Calculated properties

[phonons at Γ and the response to a field (r2SCAN+rVV10)] MgHg2Se3 (Imm2): DC dielectric constant specified in the AMSET settings = 15.8, ħω_po = 15 meV
[linear response in r2SCAN] PrPdAl (P-62m, no. 189): λ_ep = 0.49
[Boltzmann equation in r2SCAN+U] tetragonal CuCr2O4 (I41/amd, no. 141): mean relative phonon linewidth at 300 K (r2SCAN+U) = 2.6 %
[r2SCAN, from the Fermi surface] Ti2Al4C5 (R-3m, no. 166): mean free-carrier plasma frequency ω_pl = 2.58 eV
[r2SCAN+rVV10] HgGaSbTe (R3m, no. 160): phonon mean free path at 50% cumulative lattice thermal conductivity at 300 K (BTE, r2SCAN) = 14.2 nm, τ_4ph⁻¹/τ_tot⁻¹ for heat-carrying modes (r2SCAN-BTE, T = 300 K) = 29.8 %, κ_L/κ_L,bulk for 50 nm grains at 300 K (r2SCAN+vdW) = 68.4 %
[r2SCAN] Ni5Ge (P4/mmm, no. 123): bulk elastic modulus = 212 GPa
[r2SCAN] MnNi6As (Fm-3m): bulk elastic modulus = 190 GPa
[r2SCAN] YRh3C(111) surface (Pm-3m, no. 221): surface energy = 1.9 J/m²
[r2SCAN] SrCdIn (C2/m, no. 12): ħω_p (r²SCAN) = 3.60 eV, electrical resistivity of a square nanowire 8 nm wide at 300 K (r2SCAN) = 51.6 μΩ-cm, phonon-limited resistivity at 77 K from the Ziman formula (r2SCAN) = 7.06 μΩ-cm, Drude relaxation time at 300 K = 11.46 fs, r2SCAN phonon-limited TCR at 300 K = 0.342 % per K, r2SCAN electrical resistivity anisotropy ratio (max/min) = 1.65
[AMSET in r2SCAN with spin-orbit coupling] Sr2La2O5 (Cmce, no. 64), temperature: 300, carriers: electrons, doping: 19: AMSET-calculated electron mobility μ_e at 300 K = 11 cm² V⁻¹ s⁻¹, thermoelectric power from AMSET for 10¹⁹ electrons/cm³ at 300 K = -290 uV/K, AMSET-calculated power factor (PF) at 300 K, maximised over electron concentration = 5.8 μW/(cm K²)
[r2SCAN] Ti2In2N (R-3m, no. 166): cell volume per atom = 16 Å^3/atom
[Meep, on r2SCAN+U with the gap of HSE06] mullite-type Bi2Fe4O9: WGP extinction ratio at 248 nm = 22.2 dB, WGP transmission T (λ = 248 nm) = 50 %